DFT results

We ran PET-MAD-S 1.6 (machine-learned potential) on AgRhSnTi (space group F4̄3m, no. 216) (remark: doubtful: the cell is unstable against strain in DFT) and found that its bulk modulus is 152 GPa.
When Sc2PdCu (space group Fm-3m) is calculated with HISS, the bulk modulus is 104 GPa.